Simulation summary

1. Nb$_8$Ni$_3$Ru in C2/m, biaxial ε$_∥$ = -2%, (001) plane: r²SCAN density of states within about 0.4 eV of the Fermi level 0.947 states/eV per atom, energy relative to the unstrained cell 10.17 meV/atom, mean in-plane stress, positive in tension -5.101 GPa
2. Mo$_9$Nb$_2$W in Immm: r2SCAN-L (remark: doubtful: it includes the strain energy of another functional's geometry) formation energy -0.06 eV/atom
3. Mg$_2$NiPd in P4/mmm: AM05 (remark: doubtful) mean Fermi velocity 5.701 10⁵ m/s
4. As$_2$C$_2$Ti$_3$W in P3m1: PET-OMat-S (machine-learned potential) elastic constant C44 152.8 GPa, Poisson's ratio (Hill average) 0.246, longitudinal speed of sound in a polycrystal 6.499 km/s, transverse speed of sound in a polycrystal 3.770 km/s, elastic Debye temperature 525.2 K
5. YGaAl3N5 in Imm2, keeping the InGaAl3N5 lattice: r²SCAN mean distance to the nearest neighbour 1.927 Å, mean distance from the Y site to its 4 nearest neighbours 2.183 Å
6. Sr2CrNbO6 in C2/m: BEEF-vdW (remark: not the ground state) magnetic moment 0.30 μB/atom
7. Cs2P2SO5 in Imm2, -2% biaxial strain in the (001) plane: HSE computed smallest direct gap 5.576 eV
8. CaSe$_3$Sr$_2$ in P$\bar{3}$m1: SOGGA elastic constant C13 32.90 GPa, elastic constant C33 78.42 GPa, elastic constant C44 39.87 GPa, Poisson's ratio (Hill average) 0.236, longitudinal speed of sound in a polycrystal 4.465 km/s, transverse speed of sound in a polycrystal 2.624 km/s
9. Co$_2$FeGa in P4/mmm: r²SCAN (remark: without LO-TO splitting) highest zone-center phonon 297 cm-1
10. Cu$_2$NbZn$_3$ in P4/mmm: r2SCAN+rVV10 volume 13.4 Å³/atom
11. WC-type CMo, biaxial ε$_∥$ = +3%, (10$\bar{1}$0) plane: MS2 density of states within about 0.2 eV of the Fermi level 0.213 states/eV per atom, mean Fermi velocity 5.214 10⁵ m/s, energy relative to the unstrained cell 43.79 meV/atom, mean in-plane stress, positive in tension 21.78 GPa
12. AlB$_8$Mg$_2$Ta in P6/mmm: GGA-PBEsol elastic constant C33 378.1 GPa, elastic constant C44 74.78 GPa, Poisson's ratio (Hill average) 0.186, longitudinal speed of sound in a polycrystal 8.677 km/s, transverse speed of sound in a polycrystal 5.390 km/s, elastic Debye temperature 847.8 K